{"formula": "amorphous SiO2 surface with an OH density of 4.1 nm⁻²", "case": "MoCl5 adsorbed on a full inhibitor layer of CF3COOH (bound by CF3COOH + OH* → C2O2F3* + H2O; 3.4 per nm²), less one molecule per cell,, 1.45 nm² cell", "xc": "transition-state theory on r2SCAN+rVV10", "remark": "not checked against measurements; one patch of a glass that a learned potential made; the slab has a lower form; with estimated vibrations", "Ea(molecular desorption, 400 °C) in the Arrhenius rate law [eV]": 0.59, "log10 of the prefactor of molecular desorption in s⁻¹ at 400 °C": 16.5, "log10[k_des,mol (s⁻¹)] at 250 °C": 10.9, "log10[k_des,mol (s⁻¹)] at 400 °C": 12.2, "log10[k_des,mol (s⁻¹)] at 550 °C": 12.9}